r2SCAN gives a Zn atom (neighbours O at 1.90, 1.90, 2.10 and 2.19 Å; nearest metal Zn at 3.05 Å; 4.84 Å from the defect) at an O vacancy holding one H (charge 0; as H on metal; the missing O was bonded to 1 Ga and 3 Zn; nearest metals Zn at 1.8 Å, Zn at 1.9 Å, Ga at 1.9 Å, Ga at 2.9 Å and Zn at 3.0 Å) in amorphous gallium-zinc oxide (1:1 Ga:Zn) (remark: not checked against measurements; a learned potential made the glass; it may ionize in a larger cell; the isotropic part lacks core polarization; this form is never the stable one in HSE06) a ⁶⁷Zn isotropic hyperfine parameter A$_{iso}$ of 36.3 MHz, a principal ⁶⁷Zn hyperfine coupling constant of smallest magnitude of 35.6 MHz, a principal ⁶⁷Zn hyperfine coupling constant of intermediate magnitude of 36.0 MHz and a ⁶⁷Zn hyperfine coupling A$_{zz}$ (largest-magnitude principal value) of 37.5 MHz.